DFT results

## ordered AlP0.5Sb0.5 in R3m, (11-20)-oriented surface, film thickness 8.3 Å
DFT-PBE results
mean nearest-neighbour distance: 2.441 Å
z_max − z_min of the slab's atomic positions: 7.330 Å
shortest nearest-neighbor distance: 2.347 Å

## Mg5SSe3Te in Imm2, (100) surface, 6.4 Å film
DFT-PBE results
surface energy: 0.44 J m-2

## ordered Ge0.5Si0.5O2 in C2221
PBE0@PBE results
theoretical band-gap energy: 7.18 eV

## TaNbC2 in P-6m2, O substituting for C (next to 3 Nb and 2 Ta), 25% O
DFT (LDA) results
density of electronic states g(E) within roughly 0.4 eV on either side of the Fermi level: 0.524 states/eV per atom

## BC8 germanium
DFT (r2SCAN) results
lattice parameter along the a axis: 6.966 Å
ρ: 5.708 g/cm^3
mean nearest-neighbour distance: 2.430 Å
shortest distance between non-H atoms: 2.430 Å
expt.: a = 6.932 Å (BC8, 298 K, metastable, recovered from high pressure, powder X-ray diffraction), density = 5846 kg/m³ (δ, cubic, metastable, decompressed from high pressure)

## TaSiC2 in P63mc
DFT (r2SCAN) results
density of electronic states g(E) within roughly 0.4 eV on either side of the Fermi level: 0.321 states/eV per atom

## barium palladium mercury oxide Ba2Pd7Hg3O14 in C2/m, neutral Hg self-interstitial, relative to the pure elements, supercell of 26 atoms
PW91 results
remark: doubtful: it includes the strain energy of another functional's geometry
defect formation enthalpy ΔH_f: 1.01 eV

## 1T-zirconium ditelluride, Sb-for-Te substitution, 1 out of 18
PBE+D3(BJ) results
density of electronic states g(E) within roughly 0.4 eV on either side of the Fermi level: 0.371 states/eV per atom